DFT results

Within transition-state theory on optB88-vdW//r²SCAN+rVV10, (benzene)(1,3-cyclohexadiene)ruthenium adsorbed on a full inhibitor layer of acetic acid (bound by AcOH + OH* → C2H3O2* + H2O; 3.4 per nm²), less one molecule per cell, on amorphous SiO₂ film surface with an areal OH density of 4.1/nm² (lateral cell area 1.45 nm², under 10 Pa of gas) (remark: not checked against measurements; one patch of a glass that a learned potential made; the slab has a lower form; with estimated vibrations) is found to have a log10 of the equilibrium fractional coverage of the molecular (non-dissociated) precursor state at 250 °C, ignoring its reactions of -5.9.